Task: estimate the DFT-r2SCAN result for HoHO (space group No. 216).
Answer: area % of the strongest Raman peak 53